DFT results

Crystal  Symmetry  Case  Functional  Remark  Result  experimental value
VMo4  C2/m  (100) surface, 18.9 Å film  PET-OMat-S (machine-learned potential)  -  surface formation energy 2.81 J/m^2  -
SnAt2  -  Sn-site Al in a sheet, 1-in-12 replacement  r2SCAN  -  a-axis length 4.576 angstrom; thickness between the outermost atoms 3.883 angstrom; average distance from the dopant site to its 6 nearest neighbors 3.087 angstrom; relative change in area per atom -0.929 %  -
Ca5VO6  C2/m  O-site S (site 1 of 2), 1-in-24 replacement  PBEsol  not the ground state  substitution energy E_sub 3.27 eV  -
Cd8Se3Te5  Cm  neutral vacancy on the Cd sublattice (site 4 of 5), 32-atom simulation cell, with respect to the elemental phases  r2SCAN  -  defect formation enthalpy ΔHf 3.09 eV  -
Ba3Sn2BiO9  P-3m1  neutral Bi on the Sn site, 30 atoms per supercell  r2SCAN  -  average displacement of first-nearest-neighbor atoms away from the defect site 0.056 angstrom; displacement d_max of the most displaced host atom 0.080 angstrom  -
Nb4Ru  R-3m  -  LDA (VWN)  -  density of states N(E) averaged over approximately EF ± 0.4 eV 0.697 states/eV per atom  -
Ag2SnTe3  Cc  Te-site Sb (site 3 of 3), 5.56% Sb-doped  HSE06  -  computed width of the largest electronic gap close to EF 0.281 eV; computed HOMO-LUMO energy gap ΔEHL 0.000 eV  undoped Ag2SnTe3 (phase not stated): band gap 0.08 eV (electrical)
CoCuSnBi  P3m1  (11-20) face, film 6.1 angstroms in thickness  HSE06  -  computed electronic band gap 0.00 eV  -
GaAl4P2As3  I-4m2  neutral Ga on the Al site (next to 2 As and 2 P), 50-atom simulation cell, with respect to the elemental phases  PBEsol  -  defect formation enthalpy ΔHf 0.30 eV  -
TiIrCuAl  F-43m  (110) face, film 6.4 angstroms in thickness  vdW-DF-cx  -  density of states N(E) averaged over approximately EF ± 0.2 eV 0.776 states/eV per atom  -
Al4PAsSb2  Cm  (010) face, film 10.4 angstroms in thickness  HSE06  -  electron affinity (EA) 4.30 eV  -
PdTe2  P-3m1  Pd-site Cu, 1-in-9 replacement  r2SCAN  -  a-axis length 4.063 angstrom; c lattice constant 5.216 angstrom; average distance from the dopant site to its 6 nearest neighbors 2.719 angstrom; ΔV_atom/V_atom -0.445 %  -
LaPtGe3  I4mm  -  PBEsol  -  density of states N(E) averaged over approximately EF ± 0.4 eV 0.293 states/eV per atom  -
Sr2NiCu3Si2  P3m1  neutral Si on the Cu site (site 2 of 3), 32 atoms per supercell  r2SCAN  -  average displacement of first-nearest-neighbor atoms away from the defect site -0.029 angstrom; displacement d_max of the most displaced host atom 0.138 angstrom  -
CdS  Pmmn  (010) surface, 6.4 Å film  HSE06  -  electron affinity (EA) 3.84 eV  CdS (P63mc): electron affinity 4.5 eV (approximate value)
BaHfN2  P4/nmm  Si substituting for N (6-fold site), 1 in 16  r2SCAN  -  a-axis length 4.146 angstrom; c lattice constant 8.696 angstrom; average distance from the dopant atom to the nearest neighboring atom 2.539 angstrom; ΔV_atom/V_atom 4.306 %  -
BaPdCuGa2  P4/nmm  -  HSE06  doubtful: it includes the strain energy of another functional's geometry  ΔEf -0.50 eV/atom  -
SrNi2Ge  P6_3/mmc  Ni-site Ag, 1-in-16 replacement  r2SCAN  -  a-axis length 4.120 angstrom; c lattice constant 10.51 angstrom; average distance from the dopant site to its 6 nearest neighbors 2.604 angstrom; ΔV_atom/V_atom 1.530 %  -
GaAl2As3  Cmc2_1  -  HSEsol  -  conduction-band effective mass 0.29 m0  -
Pt3Sn  P63/mmc  (0001) surface, 9.2 Å film  r2SCAN  -  surface formation energy 1.19 J/m^2  -
Sn4GeTe5  I4  (100) face, film 4.9 angstroms in thickness  HSE06  -  electron affinity (EA) 3.71 eV  -
Ni5GeSi  P4/mmm  neutral Ni vacancy (11-fold site), 28-atom cell  HSE06  -  density of states N(E) averaged over approximately EF ± 0.4 eV 0.215 states/eV per atom  -
ZrS3  P2_1/m  Zr-site La, 1-in-8 replacement  DD-RSH-CAM  -  computed width of the largest electronic gap close to EF 1.576 eV; total spin magnetic moment of the cell 1 μ_B; maximum local spin moment 0.086 μ_B  undoped ZrS3 (monoclinic, P21/m): optical gap 2.17 eV (single crystal, optical transmission)
ScFeAl  Amm2  neutral Sc vacancy (next to 5 Al, 7 Fe and 4 Sc), 36-atom cell, from the pure elements  PBEsol  -  defect formation enthalpy ΔHf 2.72 eV  -